First-principles data

formation of 2 NH₂* from N₂H₄* on Mo(110) at a precoverage of 3.6 PF₃ nm⁻², slab area 1.12 × 10⁻¹⁴ cm² per cell | harmonic transition-state theory on RPBE//rev-vdW-DF2 (remark: any barrier to entering the layer is left out) | log₁₀ of the reaction probability per gas-surface collision at 300 °C, without blocking by the layer: 0.0